Calculated properties

formula & system & theory & remark & initial-state In 1s core-level binding energy shift relative to the In average in the defect-free film [eV] & defect-induced initial-state shift in the In 1s binding energy of the same atom [eV] \\
\hline
InGaZnO$_{4}$ in a low-density amorphous state at 5.24 g/cm³ & In atom (bonded to 4 O; 3.59 Å from the defect) at an O vacancy holding one H (charge -1; as H on metal; the missing O was bonded to 2 In, 1 Ga and 1 Zn; nearest metals Zn at 1.8 Å, Ga at 1.9 Å, In at 2.0 Å, In at 2.6 Å and In at 3.8 Å) & r2SCAN & not checked against measurements; a learned potential made the glass; it may ionize in a larger cell; metals trap two of the electrons, and in HSE06 such forms are almost never as stable as charge +1; without the cell's charged background, about 0.2 eV higher per unit of positive charge; with the core hole its sign may differ & -0.14 & -0.16 \\